First-principles data

Formula & Symmetry & Method & Unscreened Drude ħω_p [eV] & Minimum unscreened plasma energy over polarizations [eV] & Position of the lowest plasmon resonance [eV] & Width Δ(ħω) of the transparency band above the plasmon [eV] & Quasi-static Q$_{LSPR}$ (−ε$_1$/ε$_2$) at 633 nm & Fraction of incident sunlight absorbed by an opaque specimen [%] \\
\hline
hexagonal Y$_3$Mg$_3$CuZnAl & P-6, #174 & r²SCAN & 3.20 & 1.91 & 3.73 & 0.00 & 0.58 & 36 \\